DFT results

According to r2SCAN, Si substituting for Ti at the metastable form of the coincidence interface of C54 TiSi2(001) with N-terminated TiN(111) (substituting on the most compressed Ti site, one antisite atom per 1.38 nm², matched at 7:19 surface cells, rotated by 4.2°, TiN strained by -3.1% and -3.6%, with a the shortest axis and c the longest) (remark: not checked against measurements; an idealized interface, with no sites tried inside the TiN; the clean interface may be only metastable) has an E<sub>seg</sub> relative to a substitutional site in bulk TiSi<sub>2</sub> (negative if bound) of -1.62 eV.
At the PBEsol level, Ti substituting for Si at the (011) twin boundary in C54 TiSi2 (one antisite atom per 1.13 nm², with a the shortest axis and c the longest) (remark: not checked against measurements) shows a ΔE<sub>seg</sub> for the lowest-energy segregation site, bulk TiSi<sub>2</sub> substitutional reference (negative = attractive) of -0.12 eV.
At the RPBE level, Ti substituting for Si at the metastable form of the coincidence interface of C54 TiSi2(001) with N-terminated wurtzite AlN(000-1) (0.79 nm² per antisite atom, 4:9 coincidence of surface unit cells, 0.1° in-plane rotation, strain in AlN of 2.5% and 1.9%, a-axis shortest and c-axis longest) (remark: not checked against measurements; an idealized interface, with no sites tried inside the AlN; the clean interface may be only metastable) shows a ΔE<sub>seg</sub> for the lowest-energy segregation site, bulk TiSi<sub>2</sub> substitutional reference (negative = attractive) of -1.72 eV.
At the r2SCAN level, S substituting for Si at the coincidence interface of C54 TiSi2(001) with Ta-terminated WC-type TaN(0001) (substituting for Si 1.4 Å from the interface plane, one solute atom per 1.38 nm², matched at 7:19 surface cells, rotated by 4.2°, TaN strained by -1.2% and -1.8%, with a the shortest axis and c the longest) (remark: not checked against measurements; an idealized interface, with no sites tried inside the TaN; the host has moments that may be an artifact) shows an E<sub>seg</sub> relative to a substitutional site in bulk TiSi<sub>2</sub> (negative if bound) of -0.45 eV.
According to RPBE+D4, As substituting for Si at the coincidence interface of C54 TiSi2(001) with two sheets of graphene (one solute atom per 0.59 nm², matched at 1:4 surface cells, rotated by 0.1°, graphene strained by -2.8% and -3.4%, with a the shortest axis and c the longest) (remark: not checked against measurements; an idealized interface, with no sites tried inside the graphene) has a ΔE<sub>seg</sub> for the lowest-energy segregation site, bulk TiSi<sub>2</sub> substitutional reference (negative = attractive) of -0.81 eV.
According to r2SCAN, P substituting for Ti at the coincidence interface of C54 TiSi2(001) with Si-terminated 3C-SiC(111) (substituting for Ti 0.9 Å from the interface plane, one solute atom per 0.59 nm², matched at 3:7 surface cells, rotated by 10.7°, SiC strained by 1.6% and 1%, with a the shortest axis and c the longest) (remark: not checked against measurements; an idealized interface, with no sites tried inside the SiC; the two sides sheared, so it depends on the coverage; the solute relaxes over 1 Å off that site) has an E<sub>seg</sub> relative to a substitutional site in bulk TiSi<sub>2</sub> (negative if bound) of -2.46 eV.